[HSE06 hybrid DFT] Bi1 K1 S1 Se1 (space group #160), R3m site ordering, fraction of unlike pairs = 50%: calculated VBM–CBM gap = 1.89 eV
[HSE06 hybrid DFT] Hg3Bi3Te5Se (space group Cm) (remark: doubtful: the cells may differ in a second way, such as a distortion that only some of them made, so their differences needn't come from the stated change): mean atomic volume = 31.8 Å³/atom
[rSCAN] Ba2 Mg1 O6 Rh1 (space group #225) (remark: not the ground state; doubtful: it includes the strain energy of another functional's geometry): heat of formation = -2.24 eV per atom
[HSE06 hybrid DFT] La2 Ni1 Pd1 Pt8 (space group #191) (remark: doubtful: it includes the strain energy of another functional's geometry): E − E(P6̄m2 ordering) = -18.02 meV/atom
[DFT (PBEsol)] Cd3 Se2 Te2 Zn1 (space group #8), P1 site ordering, fraction of unlike pairs = 50% (remark: doubtful): hole effective mass (harmonic mean over directions) = 0.137 m₀
[DFT (PBEsol)] Ca1 O6 Pb1 Sn2 (space group #123): heat of formation = -1.80 eV per atom
[LAK] Ag2 Al4 Co1 Ni1 (space group #99): calculated VBM–CBM gap = 0.00 eV
[HSE06 hybrid DFT] Br2 Cl2 Cs2 Mg1 (space group #139): mean atomic volume = 34.2 Å³/atom
[DFT (PBEsol)] Y4Ir7Pb6 (space group Im-3m): mean atomic volume = 20.1 Å³/atom
[DFT-LDA] PuSi (space group Fm-3m) (remark: not the ground state): calculated VBM–CBM gap = 0.00 eV
[DFT (PBEsol)] B1 Cu1 Ge1 S4 (space group #82): calculated VBM–CBM gap = 1.58 eV
[LAK] YNi2 (space group Fd-3m): density of states within about 0.2 eV of the Fermi energy = 0.486 states/eV per atom